First-principles data

formula; system; method; remark; Hf 4f7/2 core-level shift with respect to the substrate line [eV]
pristine monoclinic HfO2(001); "surface Hf atom (bonded to 4 O, and to S of the adsorbate; 0.8 Å below the adsorbate-free surface's top heavy atom) beside reacted H2S (split into SH (on Hf) and H (on O)), adsorption density 0.95 nm⁻²"; HSE06 ΔSCF on r2SCAN+rVV10 geometries; "its lab check passed, but had no case like this; the surface is metastable, as it has a lower form; other products may be lower; less sure for a transition metal in a compound"; -0.23